WMoN2 (space group Pmm2), +1.5% uniaxial strain along [010]
functional: r2SCAN+rVV10
N(E) within ~0.2 eV of EF: 0.502 states/eV per atom
mean carrier speed at the Fermi energy: 5.550 10⁵ m/s
strain energy Es: 4.374 meV atom⁻¹
longitudinal stress in uniaxial tension (+) or compression (−): 9.095 GPa

Ru2CoAl3 (space group P-3m1, trigonal)
functional: DFT (PBE)
N(E) within ~0.2 eV of EF: 0.695 states/eV per atom
direction-averaged Drude plasma frequency: 5.397 eV
ab-plane unscreened plasma frequency: 5.451 eV
bare c-axis plasma frequency ωp,c: 5.286 eV
directionally averaged resistivity–mean free path product: 8.942 10⁻¹⁶ Ω m²
resistivity–mean free path product in the basal plane: 9.185 10⁻¹⁶ Ω m²

Pt2CuTi (space group P4/mmm, tetragonal), at a pressure of 16 GPa
functional: r2SCAN meta-GGA
N(E) within ~0.2 eV of EF: 0.869 states/eV per atom
mean carrier speed at the Fermi energy: 2.752 10⁵ m/s

CoNi2Si6 (space group Immm, orthorhombic)
functional: rSCAN
N(E) within ~0.2 eV of EF: 0.128 states/eV per atom

Pt2Ag2AlAs (space group P4mm, tetragonal)
functional: DFT (PBE)
N(E) within ~0.2 eV of EF: 0.544 states/eV per atom

Ru2RhCoAl4 (space group P4/mmm)
functional: RPBE
remark: doubtful
N(E) within ~0.2 eV of EF: 0.478 states/eV per atom

Sr2NbTiO6 (space group P4/mmm, tetragonal), (110) plane strained biaxially by -3%
functional: DFT (PBEsol)
remark: doubtful: the k-mesh, or the interpolation on it, may be too coarse
N(E) within ~0.2 eV of EF: 0.182 states/eV per atom

Sn5C3Ge2 (space group P3m1, trigonal)
functional: SCAN
N(E) within ~0.2 eV of EF: 0.171 states/eV per atom

V3Ga (vanadium-gallium) (space group Cmmm, orthorhombic)
functional: DFT (PBE)
N(E) within ~0.2 eV of EF: 1.133 states/eV per atom
mean carrier speed at the Fermi energy: 2.834 10⁵ m/s

PbSiAs2 (space group P3m1, trigonal)
functional: DFT (PBEsol)
N(E) within ~0.2 eV of EF: 0.343 states/eV per atom
mean carrier speed at the Fermi energy: 6.414 10⁵ m/s

MnCoS (space group F-43m), at 6 GPa
functional: DFT (PBEsol)
N(E) within ~0.2 eV of EF: 0.581 states/eV per atom
mean carrier speed at the Fermi energy: 2.635 10⁵ m/s
spin polarization P close to the Fermi level: 99.93 %
max. atomic spin moment ms: 3.065 μ_B

NiCu (space group Pmmn, orthorhombic), (001) plane strained biaxially by +0.75%
functional: DFT (PBE)
N(E) within ~0.2 eV of EF: 0.972 states/eV per atom
mean carrier speed at the Fermi energy: 2.332 10⁵ m/s
spin polarization P close to the Fermi level: -46.34 %
max. atomic spin moment ms: 0.305 μ_B

B2 WMo (space group Pm-3m), -1.5% uniaxial strain along [111]
functional: DFT (PBEsol)
N(E) within ~0.2 eV of EF: 0.534 states/eV per atom
strain energy Es: 3.886 meV atom⁻¹
longitudinal stress in uniaxial tension (+) or compression (−): -5.491 GPa

Ge3C (space group C2/m, monoclinic), (010) plane strained biaxially by -2%
functional: r2SCAN+rVV10
N(E) within ~0.2 eV of EF: 0.051 states/eV per atom

B2 TiFe
functional: DFT (PBE)
N(E) within ~0.2 eV of EF: 0.283 states/eV per atom
mean carrier speed at the Fermi energy: 4.508 10⁵ m/s

Ta2Ti2CN (space group Pm), on the lattice of Hf2Ti2CN
functional: rev-vdW-DF2
N(E) within ~0.2 eV of EF: 0.512 states/eV per atom

Cu (copper), (110) plane strained biaxially by +3%
functional: DFT (PBE)
N(E) within ~0.2 eV of EF: 0.311 states/eV per atom
mean carrier speed at the Fermi energy: 10.81 10⁵ m/s
mean in-plane normal stress in the tension-positive convention: 6.606 GPa

HgPbTe2 (space group P4/mmm)
functional: DFT (PBEsol)
N(E) within ~0.2 eV of EF: 0.378 states/eV per atom
mean carrier speed at the Fermi energy: 5.784 10⁵ m/s
shear modulus (VRH average): 18.19 GPa
VRH Young's modulus: 48.45 GPa
c11: 72.98 GPa
c12: 47.36 GPa

MgCu3O4 (space group P-43m, cubic), at a pressure of 12 GPa
functional: DFT-LDA
N(E) within ~0.2 eV of EF: 0.978 states/eV per atom
max. atomic spin moment ms: 0.000 μ_B

WRuIrPt (space group Pmm2, orthorhombic)
functional: rSCAN
N(E) within ~0.2 eV of EF: 0.805 states/eV per atom
mean carrier speed at the Fermi energy: 3.549 10⁵ m/s

NbWGe2 (space group Pmmm, orthorhombic), at a pressure of 3 GPa
functional: DFT (PBEsol)
N(E) within ~0.2 eV of EF: 0.580 states/eV per atom
mean carrier speed at the Fermi energy: 6.224 10⁵ m/s

Ni4N (tetranickel nitride) (space group P-43m, cubic), using the Mn4N cell parameters
functional: DFT (PBEsol)
N(E) within ~0.2 eV of EF: 0.884 states/eV per atom

Zr2CN (space group R-3m, rhombohedral), using the Ti2CN cell parameters
functional: RPBE
N(E) within ~0.2 eV of EF: 0.216 states/eV per atom
mean carrier speed at the Fermi energy: 9.104 10⁵ m/s

NbCrCN (space group P3m1, trigonal), using the NbWCN cell parameters
functional: DFT (PBE)
remark: doubtful
N(E) within ~0.2 eV of EF: 0.235 states/eV per atom
mean carrier speed at the Fermi energy: 2.271 10⁵ m/s